Calculated properties

Calculations on SrO-terminated tetragonal SrTiO3(001), hydroxylated and reconstructed, with bridging OH (two Sr each) and lattice OH, plus 3.3 adsorbed HCl per nm² (1.21 nm^2 surface supercell) with r²SCAN+rVV10 (remark: a rebuilt layer, which a real surface needn't reach; from a provisional projection) yield a mean Cl-Sr ICOHP (added Cl bonded to 1 Sr) of -1.09 eV and a mean Cl-Sr bond order ICOBI (added Cl bonded to 1 Sr) of 0.15.